{"compound": "Au1 Si2", "space_group": "Pbca, #61", "system": "+1.5% shear deformation between [100] and [001]", "method": "SG4", "energy relative to the unstrained cell [meV/atom]": 0.581, "shear stress [GPa]": 0.751}
{"compound": "Br3 Cs1 Cu1", "space_group": "I4/mmm, #139", "system": "under uniaxial strain of +2.4% in the [001] direction, other dimensions fixed", "method": "r²SCAN", "energy relative to the unstrained cell [meV/atom]": 1.263, "uniaxial stress, positive in tension [GPa]": 0.587}
{"compound": "SrRuTeO6", "space_group": "P312", "system": "-0.75% biaxial strain in the (0001) plane", "method": "MACE-MPA-0+D3(BJ) (machine-learned potential)", "energy relative to the unstrained cell [meV/atom]": 1.133, "mean in-plane stress, positive in tension [GPa]": -1.687}
{"compound": "Co3Ni", "space_group": "R-3m", "system": "+1.5% biaxial strain in the (0001) plane", "method": "MEAM (force field)", "energy relative to the unstrained cell [meV/atom]": 5.382, "mean in-plane stress, positive in tension [GPa]": 5.078}
{"compound": "Cd2 Hg4 S3 Se3", "space_group": "Cm, #8", "system": "(100)-plane biaxial strain: -2.4%, cell clamped out of plane", "method": "GGA-PBEsol", "energy relative to the unstrained cell [meV/atom]": 12.63, "mean in-plane stress, positive in tension [GPa]": -3.161}
{"compound": "Cu6 Ir1 Ni1", "space_group": "P4/mmm, #123", "system": "(001)-plane biaxial strain: +2%, cell clamped out of plane", "method": "PET-OMat-S (machine-learned potential)", "energy relative to the unstrained cell [meV/atom]": 10.01, "mean in-plane stress, positive in tension [GPa]": 6.307}
{"compound": "SrTi3O7", "space_group": "P21/m", "system": "-1% uniaxial strain along [100]", "method": "MACE-MPA-0 (machine-learned potential)", "energy relative to the unstrained cell [meV/atom]": 0.422, "uniaxial stress, positive in tension [GPa]": -1.082}
{"compound": "Ni4 Pt7", "space_group": "P-1, #2", "system": "(010)-plane biaxial strain: +2%, cell clamped out of plane", "method": "PET-OMat-S (machine-learned potential)", "energy relative to the unstrained cell [meV/atom]": 15.87, "mean in-plane stress, positive in tension [GPa]": 8.606}
{"compound": "Ag1 Ga4 Ni1", "space_group": "P4/mmm, #123", "system": "uniaxial strain ε = -1% along [001]", "method": "GGA-PBEsol", "remark": "doubtful", "energy relative to the unstrained cell [meV/atom]": 0.236}
{"compound": "Ag1 Na2 S6 Tl3", "space_group": "C2/m, #12", "system": "under biaxial strain of +1.5% in the (001) plane", "method": "r²SCAN", "energy relative to the unstrained cell [meV/atom]": 3.067, "mean in-plane stress, positive in tension [GPa]": 1.477}
{"compound": "ordered SnS₀.₇₅Te₀.₂₅", "space_group": "Amm2, #38", "system": "under biaxial strain of +1.6% in the (100) plane", "method": "SevenNet-0 (machine-learned potential)", "energy relative to the unstrained cell [meV/atom]": 2.389, "mean in-plane stress, positive in tension [GPa]": 0.831}
{"compound": "Co5 Mo2 Rh1", "space_group": "Amm2, #38", "system": "(010)-plane biaxial strain: +3%, cell clamped out of plane", "method": "PET-OMat-S (machine-learned potential)", "energy relative to the unstrained cell [meV/atom]": 33.37, "mean in-plane stress, positive in tension [GPa]": 13.76}
{"compound": "tetragonal KNbO₃", "system": "under biaxial strain of -1% in the (110) plane", "method": "r²SCAN", "energy relative to the unstrained cell [meV/atom]": 2.330, "mean in-plane stress, positive in tension [GPa]": -2.624}
{"compound": "rutile VO₂", "space_group": "P4₂/mnm, #136", "system": "under uniaxial strain of +3% in the [110] direction, other dimensions fixed", "method": "MACE-MPA-0 (machine-learned potential)", "energy relative to the unstrained cell [meV/atom]": 9.778, "uniaxial stress, positive in tension [GPa]": 9.052}
{"compound": "B2 CoSi", "system": "under biaxial strain of -1.5% in the (001) plane", "method": "r²SCAN", "remark": "doubtful", "energy relative to the unstrained cell [meV/atom]": 5.215, "mean in-plane stress, positive in tension [GPa]": -3.803}
{"compound": "Al3 As2 B4 P5", "space_group": "Imm2, #44", "system": "under biaxial strain of +0.75% in the (010) plane", "method": "GGA-PBEsol", "energy relative to the unstrained cell [meV/atom]": 1.326, "mean in-plane stress, positive in tension [GPa]": 1.854}
{"compound": "Ca2NiAu3Ga4", "space_group": "P-4m2", "system": "+2.4% biaxial strain in the (100) plane", "method": "HISS", "remark": "doubtful", "energy relative to the unstrained cell [meV/atom]": 7.205}
{"compound": "As1 Ga3 In3 P5", "space_group": "P3m1, #156", "system": "uniaxial strain ε = +2% along [1-100]", "method": "GGA-PBEsol", "energy relative to the unstrained cell [meV/atom]": 2.826, "uniaxial stress, positive in tension [GPa]": 2.011}
{"compound": "HfTiSiGe", "space_group": "P21/m", "system": "+0.8% biaxial strain in the (001) plane", "method": "CHGNet 0.3.0 (machine-learned potential)", "energy relative to the unstrained cell [meV/atom]": 0.784, "mean in-plane stress, positive in tension [GPa]": 0.890}
{"compound": "As1 Ga1 S1 Zn1", "space_group": "R3m, #160", "system": "under biaxial strain of +1.6% in the (0001) plane", "method": "r²SCAN", "energy relative to the unstrained cell [meV/atom]": 5.463, "mean in-plane stress, positive in tension [GPa]": 2.505}
{"compound": "La6 O2 Sn3", "space_group": "I4/mmm, #139", "system": "under biaxial strain of +2.4% in the (001) plane", "method": "MACE-MPA-0 (machine-learned potential)", "energy relative to the unstrained cell [meV/atom]": 9.798, "mean in-plane stress, positive in tension [GPa]": 2.167}
{"compound": "Au12 Cu1 Zn3", "space_group": "Im-3m, #229", "system": "under biaxial strain of -1.2% in the (001) plane", "method": "r²SCAN", "energy relative to the unstrained cell [meV/atom]": 1.538, "mean in-plane stress, positive in tension [GPa]": -0.820}
{"compound": "CuBSSe", "space_group": "Cc", "system": "+0.8% biaxial strain in the (100) plane", "method": "PET-OMAD-S (machine-learned potential)", "energy relative to the unstrained cell [meV/atom]": 1.306, "mean in-plane stress, positive in tension [GPa]": 1.755}
{"compound": "ordered Ga₀.₂In₀.₈As₀.₄Sb₀.₆", "space_group": "I-4m2, #119", "system": "uniaxial strain ε = +2% along [100]", "method": "vdW-DF2", "energy relative to the unstrained cell [meV/atom]": 1.651, "uniaxial stress, positive in tension [GPa]": 0.818}